## Cu2 Ge2 Sr1 (I4/mmm, No. 139)
PBEsol results
computed energy gap: 0.0 eV

## Al5PAs3Sb (R3m), (11-20) surface, 8.1 Å film
HSE06 results
computed energy gap: 1.6 eV